First-principles data

PBEsol predicts that Hg2Zn4Se2TeS3 (C2) has a crystal density of 6.139 g/cm³, a mean nearest-neighbour (NN) spacing of 2.416 angstrom, a lattice parameter a of 5.710 angstrom, a unit-cell edge length b of 17.33 angstrom, a unit cell dimension c of 5.709 angstrom and a conventional unit-cell parameter β of 90.46 °. r2SCAN+D3(BJ) gives BiYS2Se (P2/m) a crystal density of 5.462 g/cm³, a mean nearest-neighbour (NN) spacing of 2.731 angstrom, a lattice parameter a of 7.064 angstrom, a unit-cell edge length b of 4.050 angstrom, a unit cell dimension c of 9.676 angstrom and a conventional unit-cell parameter β of 104.4 °. r2SCAN predicts that Zn3AgKO4 (Cm) has a crystal density of 5.580 g/cm³, a mean nearest-neighbour (NN) spacing of 2.050 angstrom, a lattice parameter a of 11.91 angstrom, a unit-cell edge length b of 3.296 angstrom, a unit cell dimension c of 8.448 angstrom and a conventional unit-cell parameter β of 133.1 °. r2SCAN predicts that Al5InSb6 (P3m1) has a crystal density of 4.468 g/cm³, a mean nearest-neighbour (NN) spacing of 2.690 angstrom, a lattice parameter a of 4.396 angstrom, a unit cell dimension c of 21.77 angstrom and a first-shell ⟨d⟩ at the Sb site of 2.697 angstrom. r2SCAN predicts that PbSnFe2 (Imm2) has a crystal density of 9.335 g/cm³, a mean nearest-neighbour (NN) spacing of 2.666 angstrom, a lattice parameter a of 5.412 angstrom, a unit-cell edge length b of 9.216 angstrom, a unit cell dimension c of 9.364 angstrom and a mean Sn–neighbor distance (6 nearest neighbors) of 2.726 angstrom. HSE06 gives Bi2AgCuO4 (C2/m) a crystal density of 7.549 g/cm³, a mean nearest-neighbour (NN) spacing of 1.986 angstrom, a lattice parameter a of 11.68 angstrom, a unit-cell edge length b of 3.559 angstrom, a unit cell dimension c of 6.950 angstrom and a conventional unit-cell parameter β of 95.61 °. HSE06 predicts that GaAl3Y4O12 (P-1) has a crystal density of 5.606 g/cm³, a mean nearest-neighbour (NN) spacing of 1.973 angstrom, a lattice parameter a of 5.187 angstrom, a unit-cell edge length b of 5.383 angstrom, a unit cell dimension c of 7.407 angstrom and a mean Ga–neighbor distance (6 nearest neighbors) of 1.971 angstrom. r2SCAN gives Rh2Sc2TeS (P-4m2) a crystal density of 6.642 g/cm³, a mean nearest-neighbour (NN) spacing of 2.634 angstrom, a mean Te–neighbor distance (4 nearest neighbors) of 2.675 angstrom and a mean S–neighbor distance (4 nearest neighbors) of 2.614 angstrom. r2SCAN predicts that In3GaAl2P6 (P-4m2) has a crystal density of 3.944 g/cm³, a mean nearest-neighbour (NN) spacing of 2.426 angstrom, a lattice parameter a of 4.013 angstrom, a unit cell dimension c of 17.09 angstrom and an avg. NN distance at the P site (4 neighbors) of 2.463 angstrom. r2SCAN gives Sn3Ni2 (P-3m1) a crystal density of 8.324 g/cm³, a mean nearest-neighbour (NN) spacing of 2.636 angstrom, a lattice parameter a of 4.263 angstrom, a unit cell dimension c of 6.002 angstrom and a first-shell ⟨d⟩ at the Sn site of 2.925 angstrom. r2SCAN predicts that In2AlGaN3As (Cm) has a crystal density of 5.835 g/cm³, a mean nearest-neighbour (NN) spacing of 2.063 angstrom, a lattice parameter a of 13.33 angstrom, a unit-cell edge length b of 3.406 angstrom, a unit cell dimension c of 6.191 angstrom and a conventional unit-cell parameter β of 116.2 °. r2SCAN gives B4N2PAs (P3m1) a crystal density of 3.986 g/cm³, a mean nearest-neighbour (NN) spacing of 1.719 angstrom, a lattice parameter a of 2.954 angstrom, a unit cell dimension c of 9.767 angstrom and a first-shell ⟨d⟩ at the B site of 1.788 angstrom. r2SCAN gives ordered Mg0.5Zn0.5S (Pmn21) a crystal density of 2.911 g/cm³, a mean nearest-neighbour (NN) spacing of 2.361 angstrom, a lattice parameter a of 3.940 angstrom, a unit-cell edge length b of 6.817 angstrom, a unit cell dimension c of 6.534 angstrom and an avg. NN distance at the S site (4 neighbors) of 2.395 angstrom. r2SCAN predicts that CaLuRh2 (P4/mmm) has a crystal density of 9.140 g/cm³, a mean nearest-neighbour (NN) spacing of 2.878 angstrom, a lattice parameter a of 3.343 angstrom, a unit cell dimension c of 6.841 angstrom and an avg. NN distance at the Lu site (8 neighbors) of 2.837 angstrom. r2SCAN gives AlIn4As4Sb (R3m) a crystal density of 5.270 g/cm³, a mean nearest-neighbour (NN) spacing of 2.610 angstrom, a lattice parameter a of 4.320 angstrom, a unit cell dimension c of 53.08 angstrom and an avg. NN distance at the As site (4 neighbors) of 2.622 angstrom. r2SCAN predicts that Ti2Pb (Cmcm) has a crystal density of 8.800 g/cm³, a mean nearest-neighbour (NN) spacing of 2.890 angstrom, a lattice parameter a of 3.635 angstrom, a unit-cell edge length b of 13.91 angstrom, a unit cell dimension c of 4.521 angstrom and an avg. NN distance at the Pb site (12 neighbors) of 3.056 angstrom. r2SCAN predicts that TiTa2V3N6 (P3m1) has a crystal density of 9.406 g/cm³, a mean nearest-neighbour (NN) spacing of 2.113 angstrom, a lattice parameter a of 2.839 angstrom, a unit cell dimension c of 16.35 angstrom and an avg. NN distance at the V site (6 neighbors) of 2.092 angstrom. r2SCAN predicts that AuPd3 (I4/mmm) has a crystal density of 13.78 g/cm³, a mean nearest-neighbour (NN) spacing of 2.800 angstrom, a lattice parameter a of 3.960 angstrom, a unit cell dimension c of 7.932 angstrom and an avg. NN distance at the Pd site (12 neighbors) of 2.802 angstrom. r2SCAN gives MoV2 (P-3m1) a crystal density of 7.821 g/cm³, a mean nearest-neighbour (NN) spacing of 2.582 angstrom, a lattice parameter a of 4.220 angstrom, a unit cell dimension c of 2.724 angstrom and an avg. NN distance at the Mo site (8 neighbors) of 2.618 angstrom. HSE06 predicts that Cd2Mg2Cs4AsP3 (Fmm2) has a crystal density of 4.418 g/cm³, a mean nearest-neighbour (NN) spacing of 2.988 angstrom, a lattice parameter a of 9.098 angstrom, a unit-cell edge length b of 9.100 angstrom, a unit cell dimension c of 17.67 angstrom and a mean P–neighbor distance (4 nearest neighbors) of 2.692 angstrom. r2SCAN gives Pb2Cd3STe4 (R3m) a crystal density of 5.795 g/cm³, a mean nearest-neighbour (NN) spacing of 2.843 angstrom, a lattice parameter a of 4.512 angstrom, a unit cell dimension c of 63.09 angstrom and an avg. NN distance at the Pb site (4 neighbors) of 3.117 angstrom. r2SCAN gives Hg4SSe2Te (C2/m) a crystal density of 9.567 g/cm³, a mean nearest-neighbour (NN) spacing of 2.793 angstrom, a lattice parameter a of 13.58 angstrom, a unit-cell edge length b of 4.069 angstrom, a unit cell dimension c of 7.138 angstrom and a conventional unit-cell parameter β of 99.76 °. r2SCAN predicts that BiGeTe2 (R-3m) has a crystal density of 7.497 g/cm³, a mean nearest-neighbour (NN) spacing of 3.052 angstrom, a lattice parameter a of 4.231 angstrom, a unit cell dimension c of 23.01 angstrom and an avg. NN distance at the Bi site (6 neighbors) of 3.222 angstrom. PBEsol gives NbHfN2 (P63/mmc) a crystal density of 11.38 g/cm³, a mean nearest-neighbour (NN) spacing of 2.217 angstrom, a lattice parameter a of 3.062 angstrom, a unit cell dimension c of 10.76 angstrom and an avg. NN distance at the Nb site (6 neighbors) of 2.213 angstrom.